{"formula": "orthorhombic Na2CuAs (sodium copper arsenide)", "sg": "Cmcm", "xc": "r²SCAN+rVV10", "DOS effective mass of electrons m_de [m_e]": 0.52, "m*_e along the lightest axis [m_e]": 0.14, "largest principal value of the conduction-band effective mass tensor [m_e]": 0.92, "CB to CB+1 separation ΔE at the CBM k-point [eV]": 0.05, "hole density-of-states effective mass [m_e]": 1.18, "smallest principal effective mass of holes [m_e]": 0.29}
{"formula": "monoclinic Na2AgSbS3", "sg": "P21/m", "xc": "r²SCAN", "DOS effective mass of electrons m_de [m_e]": 1.39, "m*_e along the lightest axis [m_e]": 0.39, "largest principal value of the conduction-band effective mass tensor [m_e]": 1.45, "CB to CB+1 separation ΔE at the CBM k-point [eV]": 0.13, "hole density-of-states effective mass [m_e]": 1.55, "smallest principal effective mass of holes [m_e]": 0.65}
{"formula": "CuHgSeBr", "sg": "Pmma", "xc": "r²SCAN+D4", "DOS effective mass of electrons m_de [m_e]": 0.35, "smallest vertical gap to the next band up among states near the conduction band edge [eV]": 0.70, "m*_e along the lightest axis [m_e]": 0.25, "largest principal value of the conduction-band effective mass tensor [m_e]": 0.55, "CB to CB+1 separation ΔE at the CBM k-point [eV]": 0.82, "hole density-of-states effective mass [m_e]": 2.76}
{"formula": "AgHg2AsCl2", "sg": "I-42d", "xc": "r²SCAN+D4", "DOS effective mass of electrons m_de [m_e]": 0.20, "smallest vertical gap to the next band up among states near the conduction band edge [eV]": 2.48, "m*_e along the lightest axis [m_e]": 0.19, "largest principal value of the conduction-band effective mass tensor [m_e]": 0.24, "CB to CB+1 separation ΔE at the CBM k-point [eV]": 2.61, "hole density-of-states effective mass [m_e]": 1.40}
{"formula": "tetragonal BaCu2O2 (barium copper oxide)", "sg": "I41/amd", "xc": "r²SCAN", "DOS effective mass of electrons m_de [m_e]": 0.41, "m*_e along the lightest axis [m_e]": 0.30, "largest principal value of the conduction-band effective mass tensor [m_e]": 0.84, "CB to CB+1 separation ΔE at the CBM k-point [eV]": 0.74, "hole density-of-states effective mass [m_e]": 2.14, "smallest principal effective mass of holes [m_e]": 0.73}
{"formula": "α-vanadia", "sg": "Pmmn", "xc": "r²SCAN+rVV10", "DOS effective mass of electrons m_de [m_e]": 3.10, "m*_e along the lightest axis [m_e]": 1.74, "largest principal value of the conduction-band effective mass tensor [m_e]": 5.74, "CB to CB+1 separation ΔE at the CBM k-point [eV]": 0.16, "hole density-of-states effective mass [m_e]": 5.46, "smallest principal effective mass of holes [m_e]": 1.15}
{"formula": "cubic Cs3SbO3", "sg": "P213", "xc": "r²SCAN", "DOS effective mass of electrons m_de [m_e]": 9.47, "m*_e along the lightest axis [m_e]": 2.41, "largest principal value of the conduction-band effective mass tensor [m_e]": 2.41, "CB to CB+1 separation ΔE at the CBM k-point [eV]": 0.00, "hole density-of-states effective mass [m_e]": 8.09, "smallest principal effective mass of holes [m_e]": 4.45}
{"formula": "monoclinic NiCr2S4 (nickel chromium sulfide)", "sg": "C2/m", "xc": "r²SCAN", "DOS effective mass of electrons m_de [m_e]": 1.14, "m*_e along the lightest axis [m_e]": 0.49, "largest principal value of the conduction-band effective mass tensor [m_e]": 2.05, "CB to CB+1 separation ΔE at the CBM k-point [eV]": 1.14, "hole density-of-states effective mass [m_e]": 1.53, "smallest principal effective mass of holes [m_e]": 0.28}
{"formula": "β-gallium(II) selenide", "observed": "electron mass 0.5 m_e (hexagonal, in the basal plane), hole mass 0.8 m_e (hexagonal, in the basal plane)", "xc": "r²SCAN+rVV10", "DOS effective mass of electrons m_de [m_e]": 0.60, "m*_e along the lightest axis [m_e]": 0.29, "largest principal value of the conduction-band effective mass tensor [m_e]": 0.45, "CB to CB+1 separation ΔE at the CBM k-point [eV]": 0.84, "hole density-of-states effective mass [m_e]": 0.73, "smallest principal effective mass of holes [m_e]": 0.15}
{"formula": "3R-ZrCl2", "sg": "R3m", "xc": "r²SCAN+rVV10", "DOS effective mass of electrons m_de [m_e]": 2.74, "m*_e along the lightest axis [m_e]": 0.83, "largest principal value of the conduction-band effective mass tensor [m_e]": 0.93, "CB to CB+1 separation ΔE at the CBM k-point [eV]": 1.05, "hole density-of-states effective mass [m_e]": 3.32, "smallest principal effective mass of holes [m_e]": 0.47}
{"formula": "ZrCuSiAs-type LaMnAsO", "sg": "P4/nmm", "xc": "r²SCAN", "DOS effective mass of electrons m_de [m_e]": 8.41, "m*_e along the lightest axis [m_e]": 2.90, "largest principal value of the conduction-band effective mass tensor [m_e]": 13.41, "CB to CB+1 separation ΔE at the CBM k-point [eV]": 0.00, "hole density-of-states effective mass [m_e]": 2.38, "smallest principal effective mass of holes [m_e]": 0.49}
{"formula": "orthorhombic KFe2AsSe", "sg": "Amm2", "xc": "r²SCAN", "DOS effective mass of electrons m_de [m_e]": 1.30, "m*_e along the lightest axis [m_e]": 1.21, "largest principal value of the conduction-band effective mass tensor [m_e]": 1.67, "CB to CB+1 separation ΔE at the CBM k-point [eV]": 0.20, "hole density-of-states effective mass [m_e]": 14.39, "smallest principal effective mass of holes [m_e]": 6.43}
{"formula": "tetragonal KAg2SbS4", "sg": "I-42m", "xc": "r²SCAN", "DOS effective mass of electrons m_de [m_e]": 0.27, "m*_e along the lightest axis [m_e]": 0.27, "largest principal value of the conduction-band effective mass tensor [m_e]": 0.32, "CB to CB+1 separation ΔE at the CBM k-point [eV]": 2.23, "hole density-of-states effective mass [m_e]": 0.67, "smallest principal effective mass of holes [m_e]": 0.59}
{"formula": "orthorhombic lead dibromide", "sg": "Pnnm", "xc": "r²SCAN+rVV10", "DOS effective mass of electrons m_de [m_e]": 0.68, "m*_e along the lightest axis [m_e]": 0.33, "largest principal value of the conduction-band effective mass tensor [m_e]": 0.59, "CB to CB+1 separation ΔE at the CBM k-point [eV]": 0.14, "hole density-of-states effective mass [m_e]": 1.69, "smallest principal effective mass of holes [m_e]": 0.89}
{"formula": "triclinic zinc phosphorus triselenide", "sg": "P-1", "xc": "r²SCAN", "DOS effective mass of electrons m_de [m_e]": 0.67, "m*_e along the lightest axis [m_e]": 0.25, "largest principal value of the conduction-band effective mass tensor [m_e]": 0.97, "CB to CB+1 separation ΔE at the CBM k-point [eV]": 0.47, "hole density-of-states effective mass [m_e]": 1.14, "smallest principal effective mass of holes [m_e]": 0.76}
{"formula": "rhombohedral InTaO3 (indium tantalum oxide)", "sg": "R-3", "xc": "r²SCAN+rVV10", "DOS effective mass of electrons m_de [m_e]": 3.84, "m*_e along the lightest axis [m_e]": 0.78, "largest principal value of the conduction-band effective mass tensor [m_e]": 2.75, "CB to CB+1 separation ΔE at the CBM k-point [eV]": 0.57, "hole density-of-states effective mass [m_e]": 0.44, "smallest principal effective mass of holes [m_e]": 0.34}
{"formula": "CsCu2Cl3", "sg": "Cmcm", "xc": "r²SCAN+rVV10", "DOS effective mass of electrons m_de [m_e]": 0.41, "m*_e along the lightest axis [m_e]": 0.42, "largest principal value of the conduction-band effective mass tensor [m_e]": 0.42, "CB to CB+1 separation ΔE at the CBM k-point [eV]": 1.62, "hole density-of-states effective mass [m_e]": 10.45, "smallest principal effective mass of holes [m_e]": 8.17}
{"formula": "Nb3TeI7", "sg": "P3m1", "xc": "r²SCAN+rVV10", "DOS effective mass of electrons m_de [m_e]": 1.19, "m*_e along the lightest axis [m_e]": 0.69, "largest principal value of the conduction-band effective mass tensor [m_e]": 2.07, "CB to CB+1 separation ΔE at the CBM k-point [eV]": 0.93, "hole density-of-states effective mass [m_e]": 7.28, "smallest principal effective mass of holes [m_e]": 3.48}
{"formula": "AlS", "sg": "P-3m1", "xc": "r²SCAN+rVV10", "DOS effective mass of electrons m_de [m_e]": 1.34, "m*_e along the lightest axis [m_e]": 0.54, "largest principal value of the conduction-band effective mass tensor [m_e]": 0.62, "CB to CB+1 separation ΔE at the CBM k-point [eV]": 1.50, "hole density-of-states effective mass [m_e]": 3.39, "smallest principal effective mass of holes [m_e]": 0.28}
{"formula": "rhombohedral SrIn2P2 (strontium indium phosphide)", "sg": "R-3m", "xc": "r²SCAN", "DOS effective mass of electrons m_de [m_e]": 0.105, "m*_e along the lightest axis [m_e]": 0.087, "largest principal value of the conduction-band effective mass tensor [m_e]": 0.129, "CB to CB+1 separation ΔE at the CBM k-point [eV]": 1.03, "hole density-of-states effective mass [m_e]": 0.285, "smallest principal effective mass of holes [m_e]": 0.076}
{"formula": "cubic Cs2LuAuI6 (cesium lutetium gold iodide)", "sg": "Fm-3m", "xc": "r²SCAN+rVV10", "DOS effective mass of electrons m_de [m_e]": 0.20, "m*_e along the lightest axis [m_e]": 0.21, "largest principal value of the conduction-band effective mass tensor [m_e]": 0.21, "CB to CB+1 separation ΔE at the CBM k-point [eV]": 2.08, "hole density-of-states effective mass [m_e]": 5.10, "smallest principal effective mass of holes [m_e]": 0.62}
{"formula": "orthorhombic CrSeCl", "sg": "Pmma", "xc": "r²SCAN+rVV10", "DOS effective mass of electrons m_de [m_e]": 1.22, "m*_e along the lightest axis [m_e]": 0.14, "CB to CB+1 separation ΔE at the CBM k-point [eV]": 0.60, "hole density-of-states effective mass [m_e]": 0.50, "smallest principal effective mass of holes [m_e]": 0.14, "highest hole effective mass in any crystal direction [m_e]": 5.21}
{"formula": "LiCrTeSe", "sg": "R3m", "xc": "r²SCAN+rVV10", "DOS effective mass of electrons m_de [m_e]": 5.82, "m*_e along the lightest axis [m_e]": 0.88, "CB to CB+1 separation ΔE at the CBM k-point [eV]": 0.79, "hole density-of-states effective mass [m_e]": 1.51, "smallest principal effective mass of holes [m_e]": 0.41, "highest hole effective mass in any crystal direction [m_e]": 12.65}
{"formula": "trigonal NaCrTe2 (sodium chromium telluride)", "sg": "P-3m1", "xc": "r²SCAN+rVV10", "DOS effective mass of electrons m_de [m_e]": 5.06, "m*_e along the lightest axis [m_e]": 0.61, "CB to CB+1 separation ΔE at the CBM k-point [eV]": 0.59, "hole density-of-states effective mass [m_e]": 1.94, "smallest principal effective mass of holes [m_e]": 0.55, "energy separation to the next band at the valence band maximum [eV]": 0.00}